First-principles data

Compound  Symmetry  Method  Result
AcCs$_2$F$_6$  P$\bar{6}$2m, No. 189  HSE06 hybrid DFT  largest sphere-integrated F moment magnitude 0.24 μ_B
PS$_5$TlV  C2/m, No. 12  r2SCAN meta-GGA  formation enthalpy -0.67 eV atom⁻¹